PdSeS in Pca21, neutral O interstitial, 24-atom cell, from the pure elements | rev-vdW-DF2 | formation energy -0.01 eV
Sc3In4GaBAl3N12 in P3, No. 143, V(In)^× (site 3 of 4), relative to the pure elements, supercell of 24 atoms | PBEsol | formation energy 6.19 eV